Relaxed structures from a DFT study of these cases, among others:
- the reaction HF(g) → HF(surface, split or whole) on a rearranged form of fluorinated monoclinic HfO2(-111), with F, after adsorbing 0.8 HF per nm²
- the removal of one surface atom as HfF4(g) on a rearranged form of fluorinated monoclinic HfO2(-111), with F, after adsorbing 0.8 HF per nm²
- the reaction HF(g) → HF(surface, split or whole) on a rearranged form of fluorinated monoclinic HfO2(-111), with F, after adsorbing 1.5 HF per nm²
- the removal of one surface atom as HfF4(g) on a rearranged form of fluorinated monoclinic HfO2(-111), with F, after adsorbing 1.5 HF per nm²
- the removal of one surface atom as H2O(g) on a rearranged form of fluorinated monoclinic HfO2(-111), with F, after adsorbing 1.5 HF per nm²
- the reaction HF(g) → HF(surface, split or whole) on a rearranged form of fluorinated monoclinic HfO2(-111), with F, after adsorbing 3.1 HF per nm²
- the removal of one surface atom as HfF4(g) on a rearranged form of fluorinated monoclinic HfO2(-111), with F, after adsorbing 3.1 HF per nm²
- the removal of one surface atom as H2O(g) on a rearranged form of fluorinated monoclinic HfO2(-111), with F, after adsorbing 3.1 HF per nm²

They can include metastable forms and reference structures, such as a clean host or a free molecule. Learned potentials proposed many of the starting structures, and made any amorphous part.

The surface at one coverage (F54H6Hf36O48), relaxed in r2SCAN+rVV10 with the first 48 atoms held:
144
Lattice="11.8704 0 0 -4.9449 11.0328 0 0 0 30" pbc="T T F"
F 9.338 1.95 2.002
F 3.736 5.632 2
F -1.868 9.308 2
F 6.496 1.331 2.55
F 0.893 5.012 2.549
F 7.156 8.689 2.55
F 2.478 2.904 2.79
F 8.741 6.584 2.793
F 3.136 10.257 2.793
F -0.059 2.375 2.91
F 6.208 6.051 2.912
F 0.603 9.726 2.913
F 7.902 3.656 3.112
F 2.297 7.333 3.113
F -3.308 11.009 3.113
F 10.588 0.273 3.436
F 4.982 3.952 3.436
F -0.624 7.63 3.437
O 4.238 0.622 3.831
Hf 9.644 2.478 3.787
O -1.368 4.301 3.831
Hf 4.039 6.155 3.787
O 4.898 7.978 3.832
Hf -1.566 9.832 3.786
Hf 6.326 0.195 4.047
Hf 0.721 3.875 4.045
Hf 6.986 7.552 4.046
Hf 3.796 2.488 4.232
Hf -1.809 6.166 4.234
Hf 4.457 9.844 4.234
F 8.348 0.873 4.5
F 2.743 4.551 4.499
F -2.862 8.229 4.502
Hf 0.484 0.349 4.714
Hf 6.749 4.027 4.713
Hf 1.143 7.705 4.713
F 1.806 2.053 4.871
O 5.873 2.157 4.941
F 8.072 5.729 4.873
O 0.267 5.835 4.941
F 2.467 9.407 4.875
O 6.533 9.512 4.942
O -0.677 2.062 5.205
O 5.588 5.74 5.205
O -0.017 9.419 5.206
O 8.494 3.226 5.455
O 2.889 6.904 5.455
O -2.716 10.583 5.455
O 3.795 2.864 6.194
O -1.802 6.562 6.178
O 4.462 10.269 6.168
O 6.614 0.203 6.514
O 0.995 3.841 6.495
O 7.262 7.542 6.522
O 0.204 0.267 6.779
O 6.477 3.933 6.814
O 0.864 7.615 6.814
Hf 5.514 1.959 7.057
Hf -0.09 5.634 7.059
Hf 6.136 9.322 7.09
Hf -0.3 2.275 7.245
O 4.218 0.425 7.277
O -1.373 4.081 7.317
Hf 5.952 5.976 7.342
O 4.855 7.759 7.264
Hf 0.373 9.655 7.347
Hf 8.532 3.503 7.509
Hf 2.911 7.135 7.514
O -1.567 9.023 7.54
Hf -2.678 10.842 7.478
O 9.634 1.698 7.552
O 4.012 5.32 7.551
Hf -2.879 7.496 7.748
Hf 8.367 0.109 7.761
Hf 2.697 3.799 7.809
O 8.046 5.518 8.035
O 2.449 9.184 8.048
O 1.703 1.793 8.092
O 7.242 1.972 8.339
O 1.589 5.602 8.283
O -3.959 9.323 8.264
F 4.466 2.831 8.618
F -1.159 6.489 8.586
O 5.131 10.227 8.608
F -0.369 2.547 9.355
O 5.988 6.31 9.363
O 0.42 10.004 9.364
O 8.878 3.661 9.646
O 3.215 7.189 9.583
O -2.231 10.905 9.563
O 2.151 3.643 9.762
O -3.289 7.426 9.788
O 8.021 0.045 9.862
Hf 7.821 5.559 10.146
O 0.231 0.053 10.245
Hf 1.601 1.659 10.232
F 0.884 7.418 10.249
Hf 2.195 9.027 10.155
F 6.519 3.805 10.415
F -0.065 4.79 10.407
F 5.762 1.269 10.526
Hf 7.678 2.041 10.525
F 6.32 8.678 10.469
Hf -3.516 9.395 10.486
H 4.486 4.369 10.631
Hf 5.154 10.656 10.604
Hf 1.922 5.562 10.678
O 4.033 5.16 10.946
O 9.67 1.571 10.994
F 3.475 1.81 11.008
Hf 4.829 7.082 10.984
Hf -0.623 10.856 10.959
O 3.989 9.055 11.075
Hf -1.465 3.495 11.174
F -1.532 9.021 11.157
F -2.356 5.432 11.325
F 0.324 2.363 11.663
F 6.691 6.144 11.724
F 1.101 9.771 11.732
F -2.773 11.03 11.869
F 2.906 6.931 11.984
F 8.465 3.348 12.087
F 1.968 4.249 12.29
F 0.589 6.171 12.396
F 7.906 8.749 12.37
O 7.227 1.229 12.557
F 5.818 10.417 12.563
H 6.363 0.86 12.836
F 4.623 0.428 12.876
F 5.312 7.759 12.912
F -0.917 4 13.036
H 7.646 1.673 13.303
H 3.369 0.932 13.826
Hf 0.846 4.949 14
Hf 6.529 9.016 14.031
H 1.992 0.328 14.505
O 2.686 1.071 14.532
H 2.195 1.955 14.482
F 1.272 3.114 14.608
F -4.033 10.393 14.57
F 2.386 5.78 14.706
F 7.292 7.553 14.944
F -0.432 5.602 15.23
F 5.141 9.569 15.185

The surface at one coverage (F56H8Hf36O48), relaxed in r2SCAN+rVV10 with the first 48 atoms held:
148
Lattice="11.8704 0 0 -4.9449 11.0328 0 0 0 30" pbc="T T F"
F 9.338 1.95 2.002
F 3.736 5.632 2
F -1.868 9.308 2
F 6.496 1.331 2.55
F 0.893 5.012 2.549
F 7.156 8.689 2.55
F 2.478 2.904 2.79
F 8.741 6.584 2.793
F 3.136 10.257 2.793
F -0.059 2.375 2.91
F 6.208 6.051 2.912
F 0.603 9.726 2.913
F 7.902 3.656 3.112
F 2.297 7.333 3.113
F -3.308 11.009 3.113
F 10.588 0.273 3.436
F 4.982 3.952 3.436
F -0.624 7.63 3.437
O 4.238 0.622 3.831
Hf 9.644 2.478 3.787
O -1.368 4.301 3.831
Hf 4.039 6.155 3.787
O 4.898 7.978 3.832
Hf -1.566 9.832 3.786
Hf 6.326 0.195 4.047
Hf 0.721 3.875 4.045
Hf 6.986 7.552 4.046
Hf 3.796 2.488 4.232
Hf -1.809 6.166 4.234
Hf 4.457 9.844 4.234
F 8.348 0.873 4.5
F 2.743 4.551 4.499
F -2.862 8.229 4.502
Hf 0.484 0.349 4.714
Hf 6.749 4.027 4.713
Hf 1.143 7.705 4.713
F 1.806 2.053 4.871
O 5.873 2.157 4.941
F 8.072 5.729 4.873
O 0.267 5.835 4.941
F 2.467 9.407 4.875
O 6.533 9.512 4.942
O -0.677 2.062 5.205
O 5.588 5.74 5.205
O -0.017 9.419 5.206
O 8.494 3.226 5.455
O 2.889 6.904 5.455
O -2.716 10.583 5.455
O 3.784 2.855 6.199
O -1.798 6.574 6.17
O 4.464 10.274 6.168
O 6.612 0.189 6.517
O 1.009 3.828 6.52
O 7.254 7.548 6.503
O 0.222 0.29 6.787
O 6.474 3.931 6.803
O 0.864 7.603 6.808
Hf -0.099 5.621 7.045
Hf 5.517 1.954 7.053
Hf 6.137 9.328 7.079
O -1.384 4.078 7.249
O 4.222 0.424 7.298
Hf -0.291 2.274 7.283
Hf 5.944 5.971 7.312
O 4.848 7.764 7.254
Hf 0.373 9.643 7.352
Hf 8.532 3.504 7.499
Hf 2.909 7.14 7.493
O -1.566 9.02 7.54
Hf -2.682 10.875 7.508
O 9.641 1.699 7.586
O 4.006 5.318 7.554
Hf -2.887 7.507 7.732
Hf 8.359 0.1 7.774
Hf 2.709 3.762 7.854
O 8.018 5.531 8.01
O 2.461 9.161 8.066
O 1.712 1.815 8.204
O 7.245 1.967 8.33
O 1.594 5.572 8.278
O -3.975 9.335 8.256
F 4.504 2.871 8.591
F -1.218 6.419 8.569
O 5.159 10.244 8.604
O 5.995 6.372 9.337
F -0.361 2.732 9.361
O 0.451 10.027 9.364
O 8.897 3.726 9.61
O 3.247 7.131 9.584
O -2.244 10.8 9.558
O -3.298 7.446 9.773
F 0.781 7.44 9.834
O 8.037 0.039 9.856
O 2.177 3.715 9.88
Hf 7.809 5.559 10.12
Hf 2.168 8.981 10.216
O 0.245 0.136 10.305
F 6.514 3.836 10.293
Hf 1.626 1.733 10.466
Hf 7.667 2.056 10.525
Hf 1.891 5.682 10.506
F 6.362 8.749 10.473
Hf -3.498 9.416 10.463
F 5.842 1.231 10.631
F 3.641 1.722 10.624
F -0.099 4.987 10.574
Hf 5.153 10.719 10.577
Hf 4.909 7.162 10.883
Hf -0.607 10.829 10.915
O 9.656 1.634 10.954
O 4.03 9.05 11.019
Hf -1.539 3.586 11.16
F -1.545 9.004 11.218
O 3.898 5.446 11.259
F -2.413 5.516 11.348
F 0.131 2.497 11.688
F 6.681 6.182 11.704
F 1.074 9.758 11.747
F 2.145 7.392 11.768
F 2.217 0.027 11.857
H 4.199 4.755 11.886
F 8.347 3.431 11.995
F 1.599 4.929 12.446
F 7.878 8.797 12.415
O 7.418 1.09 12.509
F 2.315 2.434 12.484
F 5.761 10.452 12.557
H 6.562 0.744 12.809
F 4.62 0.385 12.851
F 5.251 7.765 12.894
F -1.289 3.96 13.145
H 8.03 1.165 13.277
F 4.323 4.011 13.346
H -0.372 3.635 13.84
H 3.753 0.131 14.003
Hf 2.498 3.832 13.992
Hf 6.481 9.035 13.975
F 0.482 3.362 14.441
F 9.061 1.028 14.539
F -4.091 10.365 14.612
H -2.65 10.752 14.695
H 9.382 0.156 14.77
O 3.221 0.073 14.866
F 5.029 9.791 15.034
F 2.463 5.401 15.054
F 7.069 7.612 15.06
H 3.111 1.024 15.179
F 2.919 2.485 15.358

The surface at one coverage (F56H8Hf36O48), relaxed in r2SCAN+rVV10 with the first 48 atoms held:
148
Lattice="11.8704 0 0 -4.9449 11.0328 0 0 0 30" pbc="T T F"
F 9.338 1.95 2.002
F 3.736 5.632 2
F -1.868 9.308 2
F 6.496 1.331 2.55
F 0.893 5.012 2.549
F 7.156 8.689 2.55
F 2.478 2.904 2.79
F 8.741 6.584 2.793
F 3.136 10.257 2.793
F -0.059 2.375 2.91
F 6.208 6.051 2.912
F 0.603 9.726 2.913
F 7.902 3.656 3.112
F 2.297 7.333 3.113
F -3.308 11.009 3.113
F 10.588 0.273 3.436
F 4.982 3.952 3.436
F -0.624 7.63 3.437
O 4.238 0.622 3.831
Hf 9.644 2.478 3.787
O -1.368 4.301 3.831
Hf 4.039 6.155 3.787
O 4.898 7.978 3.832
Hf -1.566 9.832 3.786
Hf 6.326 0.195 4.047
Hf 0.721 3.875 4.045
Hf 6.986 7.552 4.046
Hf 3.796 2.488 4.232
Hf -1.809 6.166 4.234
Hf 4.457 9.844 4.234
F 8.348 0.873 4.5
F 2.743 4.551 4.499
F -2.862 8.229 4.502
Hf 0.484 0.349 4.714
Hf 6.749 4.027 4.713
Hf 1.143 7.705 4.713
F 1.806 2.053 4.871
O 5.873 2.157 4.941
F 8.072 5.729 4.873
O 0.267 5.835 4.941
F 2.467 9.407 4.875
O 6.533 9.512 4.942
O -0.677 2.062 5.205
O 5.588 5.74 5.205
O -0.017 9.419 5.206
O 8.494 3.226 5.455
O 2.889 6.904 5.455
O -2.716 10.583 5.455
O 3.792 2.862 6.19
O -1.804 6.559 6.181
O 4.464 10.273 6.166
O 6.608 0.191 6.512
O 1.002 3.845 6.497
O 7.26 7.545 6.528
O 0.206 0.266 6.779
O 6.476 3.941 6.812
O 0.866 7.61 6.812
Hf 5.516 1.958 7.062
Hf -0.092 5.631 7.058
Hf 6.135 9.326 7.091
Hf -0.294 2.276 7.25
O 4.222 0.421 7.294
O -1.367 4.08 7.309
Hf 5.956 5.974 7.34
O 4.851 7.761 7.269
Hf 0.369 9.648 7.342
Hf 8.534 3.503 7.514
O 4.009 5.325 7.546
Hf 2.912 7.129 7.5
O -1.577 9.024 7.527
Hf -2.676 10.846 7.481
O 9.648 1.695 7.559
Hf 8.363 0.121 7.754
Hf 2.706 3.792 7.813
Hf -2.881 7.498 7.758
O 8.043 5.521 8.043
O 2.46 9.172 8.045
O 1.7 1.794 8.103
O 7.259 1.974 8.295
O 1.585 5.604 8.297
O -3.961 9.331 8.273
F 4.453 2.841 8.597
F -1.154 6.494 8.591
O 5.116 10.22 8.608
F -0.368 2.58 9.366
O 6 6.341 9.356
O 0.397 9.909 9.358
O 8.905 3.683 9.637
O 3.197 7.145 9.601
O -2.231 10.915 9.579
O 2.157 3.645 9.77
O -3.297 7.438 9.796
O 8.008 0.044 9.857
Hf 2.18 9.036 10.134
O 0.192 0.07 10.197
F 5.679 1.254 10.25
Hf 7.834 5.55 10.153
Hf 1.59 1.654 10.253
F 0.9 7.403 10.337
F 6.535 3.817 10.368
F -0.037 4.815 10.455
F 6.318 8.686 10.491
Hf -3.525 9.417 10.482
Hf 7.637 2.038 10.561
Hf 1.936 5.553 10.646
Hf 5.135 10.672 10.589
F 4.097 5.124 10.817
Hf 4.832 7.098 10.929
O 9.652 1.575 11.015
O 3.988 9.037 11.049
Hf -0.587 10.882 10.953
F 3.457 1.8 11.073
Hf -1.486 3.505 11.169
F -1.565 9.07 11.188
F -2.317 5.487 11.294
F 0.314 2.389 11.678
F 6.646 6.1 11.735
F 1.149 9.836 11.708
F 1.996 0.042 11.858
F 3.01 6.803 12.025
F 8.502 3.454 12.062
H 4.766 3.672 12.123
F 6.943 1.548 12.315
F 2.124 4.234 12.263
F 7.903 8.703 12.384
F 0.689 6.129 12.457
F 5.843 10.38 12.574
F 4.409 0.204 12.907
H 5.778 2.746 12.898
F 5.256 7.746 12.879
O 5.072 3.415 13.008
F -0.86 4.055 13.05
H 3.406 0.679 13.852
H 5.242 4.437 13.855
Hf 0.934 4.814 13.964
Hf 6.509 8.982 13.987
H 2.24 1.739 14.47
F 1.303 2.962 14.511
H 2.07 0.137 14.645
O 2.738 0.881 14.596
O 5.179 5.207 14.635
H 5.822 5.955 14.598
F 2.617 5.519 14.66
H 4.237 5.513 14.694
F 6.881 7.259 14.81
F -3.935 10.083 14.752
F 5.144 9.551 15.156
F -0.128 5.541 15.345
